DFT-r2SCAN gives the (01-12) surface of SnMo6Se8 (R-3) (ending in Se over half a plane of Se and Mo) a surface energy γ of 0.40 J/m^2.
DFT-r2SCAN gives a statistically disordered mixed crystal of Np0.5Hf0.5N (Fm-3m, No. 225) an atomic volume of 13.2 A^3/atom.